DFT results

Compound	Space group	System	Theory	Result
Sc4In3N7	R3m	-4.5% uniaxial strain along [0001]	GGA-PBEsol	static permittivity 40.3
CrWHf₄	P4/mmm	-	GGA-PBEsol	transverse speed of sound in a polycrystal 1.711 km/s; elastic Debye temperature 216.6 K
Cu₃MoTi₄	P4/mmm	-	r²SCAN	lowest optical phonon at the zone centre (negative if imaginary) 68.21 cm⁻¹
FeMgO₄	Pnc2	with the lattice vectors of MgRuO₄	revTPSS	net moment 0.33 μB per atom